DFT results

Formula & Symmetry & Case & Theory & Total magnetic moment per atom [Bohr magnetons per atom] \\
\hline
Ca2Ni9O13 & C2/m & - & r2SCAN meta-GGA & 0.58 \\
wolframite-type NiWO$_{4}$ & - & uniaxial strain ε = -1.5% along [001] & PBEsol+U & 0.33 \\
Ba$_{3}$Fe$_{2}$O$_{6}$ & #139 & - & PBE+U & 0.00 \\
RuNbO$_{4}$ & #65 & - & AM05 & 0.14 \\